Compound  Space group  System  Functional  Remark  Result
the gas-phase ion-pair formation e⁻ + TaO2Cl → TaO2⁺ + Cl⁻ + e⁻  -  -  CCSD(T)//ωB97X-D3(BJ)  not checked against measurements  thermochemical threshold energy at 0 K 9.57 eV
H interstitial in low-density amorphous InGaZnO4 (4.75 g/cm³)  -  q = +1, H attached to an O that binds Ga at 1.96 Å, In at 2.20 Å and In at 2.49 Å, with the second-nearest O 1.8 Å from H  r2SCAN  a learned potential made the glass; this method's wavenumbers just missed their lab check  harmonic O-H stretch wavenumber 3381 cm-1; O-H bond length 0.982 Å; Bader charge of H 0.63 e
reaction H2* + F* → HF* + H* on Ru(0001) precovered with 5.9 I per nm²  -  cell cross-section 1.02 nm^2  harmonic transition-state theory on RPBE//rev-vdW-DF2  the barrier may be too high, as the path starts above the reactants' lowest state  log10 of the forward rate constant in s⁻¹ (200 °C, per site at unit coverages) 2.7; log10 of the forward rate constant in s⁻¹ (300 °C, per site at unit coverages) 4.3; log10 of the forward rate constant in s⁻¹ (400 °C, per site at unit coverages) 5.4; log10 of the backward rate constant in s⁻¹ (300 °C, per site at unit coverages) 5.8
gaseous V(NH2)2  -  name: diamidovanadium  ωB97M-V//ωB97X-D3(BJ)  -  V 3d share of the orbital emptied by vertical ionization 58 %; V 4s share of the orbital emptied by vertical ionization 36 %; N 2p share of the orbital emptied by vertical ionization 4 %; root-mean-square radius of the orbital emptied by vertical ionization 1.4 Å
reaction MoOF4(g) + 3 HCOOH(g) → Mo(s) + 3 CO2(g) + H2O(g) + 4 HF(g)  -  -  CCSD(T) with measured sublimation enthalpies  -  reaction enthalpy at 298 K -0.92 eV
reconstruction of the F-bearing fluorinated (-111) facet of m-ZrO2, with 3.0 O removed per nm² and 2 F put in place of each  -  removal of one surface atom as ZrF4(g), 1.33 nm^2 surface supercell  rev-vdW-DF2//r2SCAN+rVV10  not checked against measurements; a rebuilt layer, which a real surface needn't reach; an upper bound  removal energy (at the easiest site found, with any ligands taken from the surface) 1.87 eV
SiO2  P3121  α-quartz structure, in compression along [2-1-10], other stresses relaxed  RPBE  -  true compressive stress (at 0.8% compressive strain) 0.69 GPa; true compressive stress (at 2% compressive strain) 1.61 GPa; true compressive stress (at 4% compressive strain) 3.25 GPa; true compressive stress (at 6% compressive strain) 4.88 GPa; true compressive stress (at 8% compressive strain) 6.63 GPa; true compressive stress (at 10% compressive strain) 8.43 GPa
LuCu4Al8  I4/mmm, tetragonal  DFT-r2SCAN optimised crystal structure  HSE06  -  ballistic conductance per area (across the (001) plane) 0.440 ×10¹⁵ S/m²; ballistic conductance per area (across the (100) plane) 0.411 ×10¹⁵ S/m²; ballistic conductance per area (across the (110) plane) 0.445 ×10¹⁵ S/m²; ballistic conductance per area (across the (101) plane) 0.425 ×10¹⁵ S/m²; ballistic conductance per area (across the (111) plane) 0.422 ×10¹⁵ S/m²
beryllium- and tin-codoped wurtzite AlN, with 25% and 25% of cation sites occupied, respectively  -  zero stress, one Al24Be12Sn12N48 special quasirandom structure (SQS), single-domain  HSE06  the same calculation in r2SCAN+rVV10 missed its lab check  piezoelectric constant d33 6.9 pm/V; piezoelectric constant d31 -2.9 pm/V; piezoelectric constant d15 -2.1 pm/V; piezoelectric constant d33,f of a clamped film (along c) 4.99 pm/V
4H-SiC  P63mc  Bi migration by the vacancy mechanism, path: the lowest for long-range travel within one plane, on Si's site, paired with a vacancy of Si, charge -2  HSE06  a rival form or path lies close; the supercell may bias an open shell's anisotropy; not checked against measurements  slope of the migration barrier with tensile biaxial strain in the (001) plane 69 meV/%; slope of the migration barrier with tensile strain under uniaxial stress along [100] (minimum over orientations) -58 meV/%; slope of the migration barrier with tensile strain under uniaxial stress along [100] (maximum over orientations) 196 meV/%
Si(SiH3)(OH)2-SiH3 + HF2⁻ + NH4⁺ (aqueous Si–Si cleavage, Si cluster model)  -  1 M pre-complexed etchant, +3 explicit H2O, associative route  LC-ωPBE-D3(BJ)/SMD//B3LYP-D4  this method missed its lab check; the change with temperature is unreliable  log10 of the Eyring rate per bond in s⁻¹ (80 °C, 1 mol/L of preassociated etchant) 0.4
oxygen occupying interstitial sites at the (111) twin boundary of MnP-structured NiSi  -  with 2.63 solute atoms per square nanometre  PBEsol + Landauer transport  the same calculation in r2SCAN missed its lab check on pure metals' clean boundaries; may not be converged  specific resistance added to the clean boundary's 0.24 fΩ m²; specific resistance 1.71 fΩ m²; mean electron reflection probability 51.5 %; Landauer conductance per area 0.3009 ×10¹⁵ S/m²
gaseous BMe2(iPr)  -  name: isopropyldimethylborane  binary-encounter-Bethe (BEB) theory on Hartree-Fock orbitals with an ωB97M-V threshold  not checked against measurements  electron-impact ionization rate coefficient (Maxwellian electrons, kT = 2 eV) 2.4e-16 m³/s; electron-impact ionization rate coefficient (Maxwellian electrons, kT = 3 eV) 2.3e-15 m³/s; electron-impact ionization rate coefficient (Maxwellian electrons, kT = 5 eV) 1.8e-14 m³/s; electron-impact ionization rate coefficient (Maxwellian electrons, kT = 10 eV) 1e-13 m³/s
bare α-Al2O3(0001)  -  C atom (in C4H10Ga; bonded to 2 H, C and Ga) of reacted GaEt3 (split into C4H10Ga (on Al and O) and C2H5 (on Al)), coverage 0.73 per nm²  PBEsol ΔSCF on r2SCAN+rVV10 geometries  not checked against measurements; other products may be lower  core-level C 1s binding-energy shift (relative to C bonded to 2 H, C and Ga in gaseous GaEt3) 0.23 eV
cyclo[CCCHCHCHCHCHCH] on Si-terminated IrSi(011) (axes b < a < c)  -  -  rev-vdW-DF2  -  net Bader charge on the adsorbate -1.38 e; work function change on adsorption (one adsorbate per 1.57 nm²) -0.36 eV; highest harmonic wavenumber of the adsorbate 3050 cm-1
Si at the coincidence-site interface formed by Cu(111) and 3C-SiC(-1-1-1) with C termination  -  area per solute 0.72 nm², supercell with 13:9 surface cells, rotation angle 13.9°, in-plane strains in SiC of -1.4% and -1.4%  r2SCAN  not checked against measurements; an idealized interface, with no sites tried inside the SiC  segregation energy from a substitutional site in bulk Cu (negative if bound) (most stable site) -0.56 eV